Computed values

When an O atom (neighbours Ga at 1.90 Å (which has 4 O), Ga at 1.98 Å (5 O), In at 2.20 Å (5 O), In at 2.23 Å (5 O); 2.24 Å from the defect) at an O vacancy (charge +2; the missing O was bonded to 3 In; nearest metals In at 1.9 Å, In at 2.3 Å, In at 2.3 Å, Ga at 3.0 Å and Ga at 3.5 Å) in amorphous InGaZnO4 generated with a cooling rate of 3 K/ps is calculated with LAK on r²SCAN geometries (remark: such values missed their lab check; a learned potential made the glass), the ¹⁷O quadrupolar coupling constant C_Q is -2.19 MHz and the η (EFG) is 0.30.